DFT results

Hf(NEtMe)4 adsorbed on bare Ti(0001), non-dissociative adsorption, θ = 0.64 nm⁻²
functional: r2SCAN+rVV10
remark: the slab's magnetism is unchecked; the slab's magnetism is probably much exaggerated; at best metastable, as a reacted form is lower in r2SCAN+rVV10
largest change in C-N bond length on adsorption: 0.042 angstrom